Within rVV10, O6Pb2TiZr (#25) (remark: doubtful: it includes the strain energy of another functional's geometry) is found to have a formation energy of -2.61 eV/atom.

MgSe2Sr (#166) was studied in r²SCAN+D3(BJ) (remark: doubtful: it includes the strain energy of another functional's geometry), where its formation energy equals -1.89 eV/atom.

Within PET-OMat-S (machine-learned potential), SiSn (F-43m) is found to have a formation energy of 0.15 eV/atom.

Within SCAN, ZrTi3Ge4Si4 (C2) (remark: doubtful: it includes the strain energy of another functional's geometry) is found to have a formation energy of -0.48 eV/atom.

Y2PdInSn4 (P4/mmm) was studied in PET-OMat-S (machine-learned potential), where its formation energy equals -0.56 eV/atom.

Within DFT (PBEsol), Ag2AuCuIn (#160) is found to have a formation energy of 0.07 eV/atom.

Within DFT (PBE), GeO8Si3 (#149) is found to have a formation energy of -2.50 eV/atom.

Al2GaIn3Sb6 (#115) was studied in MACE-MPA-0 (machine-learned potential), where its formation energy equals -0.14 eV/atom.